tetragonal Sc2NbSi2 (space group P4/mbm, tetragonal), zirconium substituting for scandium (Zr_Sc), 1 out of 12 by TM (remark: doubtful: it includes the strain energy of another functional's geometry) → energy of substitution -0.55 eV
VWPd (space group P4/nmm) by PET-OMat-S (machine-learned potential) → shear modulus (VRH average) 21.67 GPa, E_VRH 62.63 GPa, elastic stiffness coefficient c11 229.6 GPa, elastic stiffness coefficient c12 152.8 GPa, elastic stiffness coefficient c13 198.4 GPa, elastic stiffness coefficient c33 212.0 GPa
antiperovskite Sc3InN, beryllium substituting for indium (Be_In), 1 out of 8 by r2SCAN → cell parameter a 4.450 Å, average distance from the dopant site to its 12 nearest neighbors 3.090 Å, relative variation of the volume per atom -0.918 %
Sc4As3Se (space group Cmmm), neutral As vacancy (site 2 of 2), 32-atom cell, from the pure elements by r2SCAN → E_f 3.78 eV
tetragonal FeCoPtNi (space group I-4m2, tetragonal) by PBEsol → elastic stiffness coefficient c12 195.3 GPa, elastic stiffness coefficient c13 187.3 GPa, elastic stiffness coefficient c33 333.4 GPa, elastic stiffness coefficient c44 145.0 GPa, maximum spin magnetic moment on a single atom 2.829 Bohr magnetons, ν_VRH 0.304
Sn2CdPb2SeTe4 (space group Amm2) by r2SCAN → mean separation ⟨d⟩ between cadmium and its 6 closest neighbors 3.100 Å
Mn2Bi3, (0001)-oriented film, approximately 9 Å thick, with Re on the outermost Mn sites by r2SCAN (remark: doubtful: the result may owe much to the strain of another method's geometry) → magnetization M 0.62 Bohr magnetons per atom
chalcopyrite-type CuPN2, ruthenium substituting for copper (Ru_Cu), dopant: Ru, 6.25% by r2SCAN → cell parameter a 4.476 Å, lattice constant c 7.683 Å, average distance from the dopant site to its 4 nearest neighbors 2.143 Å, relative variation of the volume per atom 0.547 %
La2Pd6B (space group R-3m), (0001) surface, 10.3 Å film by HSEsol → calculated bandgap 0.00 eV
cubic Ra2CaPtO6 (space group Fm-3m, cubic), neutral radium antisite on the calcium site (Ra_Ca), 40-atom supercell by HSE06 → DOS within ~0.4 eV of EF 0.535 states/eV per atom
Cd3Hg2S3Se2 (space group C2) by r2SCAN → direction-averaged hole mass mh (harmonic mean) 0.180 m₀
FeCo4Ni7 (space group P-1) by HSE03 → magnetization M 1.37 Bohr magnetons per atom
monoclinic EuGa (space group C2/m, monoclinic), (001) face, slab thickness = 15.7 Å by HSE06 → workfunction 2.73 eV
trigonal ordered PtS0.5Se1.5 (space group P3m1, trigonal) by r²SCAN+D3(BJ) (remark: doubtful: the average over energy may be far from the value at the Fermi level itself, and can even change the other way) → DOS within ~0.4 eV of EF 0.164 states/eV per atom
tetragonal Nb4BSi (space group P4/mcc, tetragonal) by r2SCAN → cell parameter a 5.990 Å, lattice constant c 5.016 Å
Cu3AsSe4 (space group I-42m), Ta substituting for Cu (site 2 of 2), 1 in 15 by BEEF-vdW → DOS within ~0.4 eV of EF 0.388 states/eV per atom
MgCd2Zn3S6 (space group P31m), (10-10) surface, 17.6 Å film by PBEsol+D3 → calculated minimum direct band gap 1.982 eV
tetragonal PtAu2Zn (space group I-4m2, tetragonal), neutral gold vacancy (V_Au) (site 1 of 2), vs. pure elements, 32 atoms/cell by HSE06 (remark: doubtful: it includes the strain energy of another functional's geometry) → E_f 1.04 eV
HfRhAs (space group Pnma), Ga substituting for As, 1 in 8 by r²SCAN+SOC → DOS within ~0.4 eV of EF 0.392 states/eV per atom
rhombohedral RuRh2Co (space group R-3m, rhombohedral), (11-20) face, slab thickness = 4.0 Å by PBEsol+DMFT → long-time d-shell moment in the paramagnet (maximum over sites) 1.318 Bohr magnetons, maximum instantaneous local moment of a d shell 1.824 Bohr magnetons, quasiparticle mass enhancement 2.285
rhombohedral PbCdSTe (space group R3m, rhombohedral), (11-20) face, slab thickness = 6.3 Å by HSE06@PBE → calculated minimum direct band gap 2.660 eV
orthorhombic In5P2AsSb2 (space group Imm2, orthorhombic), (100) face, slab thickness = 4.4 Å by SG4 → calculated bandgap 1.48 eV
monoclinic La2YLuO6 (space group P21/c, monoclinic), strontium substituting for lanthanum (Sr_La), 1 out of 8 by HSE06 → energy of substitution 4.69 eV
tetragonal Ti5Co3Al2 (space group P4/mmm, tetragonal), (110) face, slab thickness = 6.1 Å by PET-OMat-S (machine-learned potential) → surface formation energy 1.68 J m-2
monoclinic Bi4Se3SCl4 (space group Pm, monoclinic) by PET-OMat-S+D3(BJ) (machine-learned potential) → shear modulus (VRH average) 13.74 GPa, E_VRH 34.89 GPa, Γ-point frequency of the computational cell's topmost phonon branch 269.0 cm-1, ν_VRH 0.269
tetragonal CdZn4SSe4 (space group I-4m2, tetragonal), neutral zinc vacancy (V_Zn) (next to 4 Se), vs. pure elements, 30 atoms/cell by HSE06 (remark: doubtful: it includes the strain energy of another functional's geometry) → E_f 4.55 eV
trigonal Zr6AuSn2 (space group P31m, trigonal), neutral tin antisite on the zirconium site (Sn_Zr) (4-fold site), 27-atom supercell by PBEsol → DOS within ~0.4 eV of EF 0.858 states/eV per atom
hexagonal Ni3Sn, gallium substituting for tin (Ga_Sn), 1 out of 6 by TM → DOS within ~0.4 eV of EF 0.895 states/eV per atom
hexagonal Ca3FeN3 (space group P63/m, hexagonal), neutral nitrogen vacancy (V_N), vs. pure elements, 28 atoms/cell by PET-OMat-S (machine-learned potential) → E_f 2.23 eV
Fr4TlBr5 (space group I4) by MS0 (remark: doubtful: it includes the strain energy of another functional's geometry) → ΔHf -1.72 eV/atom
PtB, (100) film, about 8 Å thick, with Ni for the outermost Pt by PBEsol (remark: doubtful) → DOS within ~0.2 eV of EF 0.345 states/eV per atom
rhombohedral TiTa3O6 (space group R-3, rhombohedral), neutral tantalum interstitial (Ta_i), vs. pure elements, 40 atoms/cell by MACE-MPA-0+D3(BJ) (machine-learned potential) → E_f 2.94 eV